At the PBEsol level, hexagonal Y$_{3}$NiZn$_{2}$Al$_{3}$ (space group P$\bar{6}$2m) shows a V/N of 19.0 Å³/atom.